Computed values

Q: What does GGA-PBE give for Ti2SiGe(1 0 0) surface (C2/m, #12) (6.6-Å-thick slab)?
A: The mean NN distance is 2.634 Å, the height difference between the highest and lowest nuclei in the film is 4.587 Å and the minimum distance between any two atoms is 2.614 Å.

Q: What does GGA-PBE give for neutral Cu in an interstitial position in CuAu-ordered Ga2PAs (relative to the pure elements, supercell of 32 atoms) (remark: doubtful: it includes the strain energy of another functional's geometry)?
A: The energy of formation is 2.61 eV.

Task: estimate the GGA-PBE result for a substitutional Ag impurity at the Cd site in cadmium zinc oxide CdZnO2 (P3m1, #156) (1/9 substitution).
Answer: calculated E_gap (HOMO-LUMO) 0.000 eV

Task: estimate the GGA-PBEsol result for the (11-20) surface of Cd2PCl (R3m) (4.3 Å film).
Answer: calculated lowest direct band-gap energy E_dir 2.427 eV